Crystal; Symmetry; System; Functional; V/N [Å³ per atom]
Al₂GaP₃; P3m1, no. 156; +0.8% uniaxial strain along [0001]; r²SCAN; 20.5
Zn₃MgS₂TeSe; Pm, no. 6; -; GGA-PBEsol; 22.9